DFT results

crystal & symmetry & system & functional & single-grain lattice thermal conductivity κl (a axis, 100 nm grain) [W/m·K] & κL along b in a single 100 nm grain [W/m·K] & intragrain lattice thermal conductivity along c for a grain size of 100 nm [W/m·K] \\
\hline
Mg3SSe2 & Immm & at 300 kelvin & DFT (r2SCAN) & 3.4 & 3.1 & 2.9 \\